Computed values

hybrid DFT (HSE06) gives boron on the carbon site adjacent to chlorine on the carbon site in 4H-carborundum (4H polytype, charge -1, spin 1/2, on the hexagonal site of C and the quasi-cubic site of C, about C1 symmetry, nucleus: Si with 3 C at 1.83 to 1.84 Å, 1 Cl at 2.45 Å and 3 Si at 2.64 to 2.65 Å, with the most spin) a Voronoi spin population of the atom of 0.324 electrons, a s-projected spin magnetization within the atom's PAW sphere of 0.017 electrons, a p contribution to the site's PAW-sphere spin magnetisation of 0.129 electrons and a d-projected spin magnetization within the atom's PAW sphere of 0.018 electrons.
r2SCAN on HSE06 geometries predicts that C on O's site next to Ta on Hf's site in monoclinic HfO2 (space group P21/c) (charge 0, spin 1/2, on the O site with 4 Hf at a mean 2.20 Å, about C1 symmetry, nucleus: Ta with 6 O at 1.96 to 2.26 Å and 1 C at 2.03 Å, part of the defect, 2.03 Å from the atom with the most spin) (remark: this charge is never the stable one) has a Voronoi spin population of the atom of -0.008 electrons.
r2SCAN on HSE06 geometries gives a substitutional gold atom adjacent to a substitutional sulfur atom in diamond cubic elemental silicon (space group Fd-3m, cubic) (charge 0, spin 1/2, about Cs symmetry, nucleus: Si with 4 Si at 2.35 to 2.36 Å, 5.86 Å from the atom with the most spin, mean of 2 alike) a Voronoi spin population of the atom of 0.015 electrons.